Computed values

ferroelectric orthorhombic HfO$_2$, complex formed by interstitial oxygen and interstitial oxygen (O$_{\mathrm{i}}$–O$_{\mathrm{i}}$), charge +1, spin 1/2, about C1 symmetry, nucleus: O with 1 O at 1.43 Å and 2 Hf at 2.07 to 2.11 Å, part of the defect, 2.54 Å from the atom with the most spin
functional: DD-PBE0 on HSE06 geometries
remark: this charge is never the stable one; the electron may be partly the host's own
a$_{iso}$(¹⁷O): -0.34 MHz
¹⁷O dipolar hyperfine coupling T (A∥ = a$_{iso}$ + 2T): -4.65 MHz
eQV_zz/h at the ¹⁷O nucleus: -17.8 MHz
N↑ − N↓ in the atom's Voronoi cell: 0.020 electrons

alpha-quartz SiO$_2$ [P3$_2$21], complex formed by an arsenic atom occupying a silicon lattice site and a tin atom occupying a silicon lattice site (As$_{\mathrm{Si}}$–Sn$_{\mathrm{Si}}$), charge 0, spin 1/2, about C1 symmetry, nucleus: O with 1 Si at 1.62 Å and 1 As at 1.79 Å, 1.79 Å from the atom with the most spin
functional: DD-PBE0 on HSE06 geometries
remark: this charge is never the stable one
a$_{iso}$(¹⁷O): -160 MHz
¹⁷O dipolar hyperfine coupling T (A∥ = a$_{iso}$ + 2T): -32.5 MHz
eQV_zz/h at the ¹⁷O nucleus: -6.78 MHz
N↑ − N↓ in the atom's Voronoi cell: 0.191 electrons

α-Al$_2$O$_3$ [R$\bar{3}$c], complex formed by a germanium atom occupying an aluminum lattice site and a lanthanum atom occupying an aluminum lattice site (Ge$_{\mathrm{Al}}$–La$_{\mathrm{Al}}$), charge 0, spin 1/2, about C1 symmetry, nucleus: O with 3 Al at 1.84 to 1.96 Å and 1 Ge at 1.94 Å, 1.94 Å from the atom with the most spin
functional: r²SCAN on HSE06 geometries
remark: this charge is never the stable one; in a test radical the isotropic part was over 25% off the all-electron value
a$_{iso}$(¹⁷O): -144 MHz
¹⁷O dipolar hyperfine coupling T (A∥ = a$_{iso}$ + 2T): -23.4 MHz

monoclinic ZrO$_2$, complex formed by a carbon atom occupying an oxygen lattice site and a silicon atom occupying a zirconium lattice site (C$_{\mathrm{O}}$–Si$_{\mathrm{Zr}}$), charge +1, spin 1/2, on the O site with 4 Zr at a mean 2.21 Å, about C1 symmetry, nucleus: O with 3 Zr at 2.06 to 2.18 Å, 2.86 Å from the atom with the most spin
functional: PBEsol on HSE06 geometries
remark: this charge is never the stable one
a$_{iso}$(¹⁷O): -6.02 MHz
¹⁷O dipolar hyperfine coupling T (A∥ = a$_{iso}$ + 2T): -1.55 MHz
eQV_zz/h at the ¹⁷O nucleus: 0.86 MHz
N↑ − N↓ in the atom's Voronoi cell: 0.012 electrons